Simulation summary

We ran rev-vdW-DF2 on an ordered monolayer of the amine C8H19N (R-NH2 → RNH2*, R = octyl) on clean hexagonal La<sub>2</sub>O<sub>3</sub>(0001) (packing density 3.74 molecules/nm², 2 per supercell) (remark: not checked against measurements) and found that its ΔE<sub>rxn</sub> per molecule (vs uncoated surface + gas, negative if favourable) is -1.29 eV and its ΔE<sub>rxn</sub> per unit area (vs uncoated surface + gas, negative if exothermic) is -4.8 eV/nm². When a Si dangling bond (backed by two C and one N) with added OH near the interface of nitrided SiO2 on 4H-SiC(11-20) (Δz = 0.7 Å into 4H-SiC from interface 1) is calculated with HSE (remark: one site in one model; its depth differs with its charge), the total spin magnetization in charge state 0 is 0.00 μ_B. When the reaction O-H* + O-Sn(NMe2)3* → (O)2Sn(NMe2)2* + HNMe2 (later ligand exchange; following O-H* + Sn(NMe2)4 → O-Sn(NMe2)3* + HNMe2; the grafted Sn is bonded to two O and one OH of the surface) on hydroxylated monoclinic HfO2(001), with 7.6 bridging OH per nm² (1.06 nm² cell) is calculated with HSE06-D3(BJ)//r²SCAN+rVV10, the computed thin-slab band gap including surface states before the reaction is 3.62 eV, the slab HOMO energy vs. vacuum before reaction is -5.36 eV, the slab ε<sub>LUMO</sub> referenced to the vacuum level (before reaction) is -1.74 eV, the computed band gap of the thin slab at the transition state (surface states included) is 3.94 eV, the computed thin-slab band gap with surface states for the product surface after any gaseous product has desorbed is 4.42 eV and the energy of the slab's highest occupied state with respect to vacuum after reaction and desorption of any gaseous byproduct is -5.77 eV. We ran r²SCAN on Ce-doped antipolar orthorhombic Pbca Hf<sub>0.5</sub>Zr<sub>0.5</sub>O<sub>2</sub> with 6.25% of the cation sites occupied by Ce (Hf<sub>15</sub>Zr<sub>15</sub>Ce<sub>2</sub>O<sub>64</sub> SQS supercell, one configuration, matched to the polar phase's (001) plane at +3% biaxial strain, own lowest-energy orientation) (remark: not checked against measurements) and found that its ΔE vs. polar Pca21 film is -9.6 meV per formula unit. When one C atom on free-standing monolayer 1H-WS<sub>2</sub> with a double S vacancy spanning both faces at minimum separation is calculated with transition-state theory on HSE06-D3(BJ) on r²SCAN+rVV10 geometries (remark: not checked against measurements; bonds of the sheet break open; only between two bound sites, not for getting free; leaving the opening costs more; rough, by a factor of ten or more; no tunnelling), the decimal logarithm of the 25 °C crossing rate in s⁻¹ over the through-sheet barrier from the as-landed state is 4.8 and the decimal logarithm of the 400 °C crossing rate in s⁻¹ over the through-sheet barrier from the as-landed state is 9.4. When Mo(CH<sub>2</sub>CHCH<sub>2</sub>)(CO)<sub>2</sub>* dissociation into Mo(CH<sub>2</sub>CHCH<sub>2</sub>)(CO)* and CO* on Mo(111) is calculated with RPBE//rev-vdW-DF2 (remark: this method puts whole depositions too far uphill), the reaction energy at infinite separation of the adsorbed species is -0.07 eV. When Be at the Ga position complexed with an O-site vacancy in β-gallium oxide in C2/m, monoclinic (charge +1, on the O site with 3 Ga at 1.84 to 1.94 Å and the Ga site with 4 O at 1.84 to 1.87 Å, atom: O with 1 Be at 1.58 Å and 3 Ga at 2.05 to 2.06 Å, 1.6 Å from the defect) is calculated with HSE06 ΔSCF on r²SCAN geometries (remark: such values missed their lab check), the O 1s core-level shift relative to the same site in the perfect crystal is 0.00 eV and the O 1s core-level shift with respect to the site-averaged pristine bulk value is 0.10 eV. When the Al/Ru-terminated RuAl(110) surface with adsorbed Al(CH<sub>3</sub>CH(CH<sub>2</sub>)CH<sub>3</sub>)Cl is calculated with rev-vdW-DF2 (remark: this method missed its lab check), the formation energy taking Al(s), CH<sub>4</sub>(g), HCl(g) and H<sub>2</sub>(g) as the reference states is -0.64 eV. When interstitial H next to interstitial H in wurtzite BeO in P63mc (charge 0, C3v symmetry, local vibrational mode: the 2nd highest of 3, mainly a rattling of the whole H2 molecule, 2-fold degenerate) is calculated with r²SCAN, the harmonic wavenumber is 1495 cm-1 and the wavenumber ν̃ in the harmonic approximation for ²H on both H sites of the defect is 1106 cm-1. When the adsorbed product of the step O-H* + O-AlMeCl* → (O)2AlCl* + CH4 (earlier: AlMe2Cl monomer binds at O-H and loses Me as CH4) on a-InGaZnO<sub>4</sub> functionalized with OH at 6.9 groups/nm² (adsorbate coverage of 0.86 per nm²) is calculated with r²SCAN on r²SCAN+rVV10 geometries (remark: one small patch, and a learned potential made the glass; the surface is metastable, as it has a lower form; the product may have lower forms), the change in vacuum level on adsorption (after minus before) is 1.00 eV. When Cl at the O position complexed with Ga at the Zr position in baddeleyite (zirconia) (charge +1, spin 1/2, on the O site with 3 Zr at a mean 2.09 Å, about C1 symmetry, nucleus: Cl with 1 Ga at 2.34 Å and 2 Zr at 2.50 to 2.62 Å, part of the defect, 2.87 Å from the atom with the most spin) is calculated with HSE (remark: this charge is never the stable one), the ³⁵Cl quadrupole coupling constant is -17.3 MHz, the η is 0.77, the Voronoi atomic spin population ρ is 0.016 electrons, the net s-electron spin within the atom's projector augmented-wave sphere is 0.001 electrons and the l = 1 component of the spin population in the atom's PAW sphere is 0.013 electrons. We ran HSE06 + transition-state theory with a kT/h prefactor on a Ge dangling bond (backed by two Si and one Ge) near the interface of SiO2 on relaxed Si0.25Ge0.75(001) (0.9 Å into the Si0.25Ge0.75 from interface 1, total charge 0, reaction: Ge-H + H′2 → Ge-H′ + HH′) (remark: one path at one site in one model; this method missed its lab check) and found that its log10 of the ZPE-corrected forward rate constant in s⁻¹ at 125 °C is -24.7 and its log10 of the ZPE-corrected forward rate constant in s⁻¹ at 400 °C is -9.1. We ran HISS on an O vacancy with added S near the interface of amorphous La2O3 on amorphous SiO2 (0.5 Å into the amorphous La2O3 from interface 1) (remark: one site in one model; a metastable level in HSE06; the same calculation in HSE06 missed its lab check) and found that its +1/0 trap level above the valence band edge of amorphous La<sub>2</sub>O<sub>3</sub> is 1.32 eV. We ran ωB97M-V/SMD//B3LYP-D4 on the Ge–Ge bond-breaking reaction of N(CH<sub>3</sub>)<sub>4</sub>⁺/OH⁻ with Ge(GeH<sub>3</sub>)<sub>2</sub>(OH)-GeH<sub>3</sub>, a cluster model for germanium, in water (1 M pre-complexed etchant, +3 explicit H2O, direct reaction, no adduct formed) (remark: this method missed its lab check; no saddle was found, so a constrained structure stands in for it) and found that its electronic energy of the first transition state relative to the separated reactants (Ge-O forms and Ge-Ge breaks) is 2.4 kJ/mol. We ran HSE06 on r²SCAN geometries on an H atom (neighbours Zn at 1.67 Å (which has 3 O), In at 2.04 Å (5 O); nearest O at 2.61 and 2.73 Å) at an O vacancy holding one H (charge -1; as H on metal; the missing O was bonded to 3 In and 1 Zn; nearest metals In at 2.2 Å, In at 2.2 Å, Zn at 2.3 Å, In at 2.3 Å and In at 3.1 Å) in amorphous ternary oxide containing indium and zinc in a mole ratio of 1 to 2 (remark: such values missed their lab check, which had only other elements; a learned potential made the glass; it may ionize in a larger cell; metals trap two of the electrons, and in HSE06 such forms are almost never as stable as charge +1) and found that its NQCC C_Q for ²H is 0.063 MHz and its quadrupole asymmetry parameter η is 0.17. We ran r²SCAN+rVV10 on a parallel-plate capacitor of wurtzite-type Al<sub>0.67</sub>Sc<sub>0.33</sub>N(0001) with both Al(111) plates grounded (8 cation planes thick, ordered alloy with zigzag chains of the rarer cation, fcc Al strained to fit the film, abrupt single-domain model, polarized from bottom to top, with one N moved from the film's outermost layer into the electrode at the top interface, one per 55 Å², neutral cell, planes counted from the interface that the polarization points away from) (remark: not checked against measurements; an electrode reconstructed) and found that its Fermi-level density of states of cation layer 1 is 0.032 per eV per cation, its Fermi-level density of states of cation layer 2 is 0.0042 per eV per cation, its Fermi-level density of states of cation layer 3 is 0.00062 per eV per cation, its Fermi-level density of states of cation layer 4 is 0.00016 per eV per cation, its Fermi-level density of states of cation layer 5 is 0.00036 per eV per cation and its Fermi-level density of states of cation layer 6 is 0.0017 per eV per cation.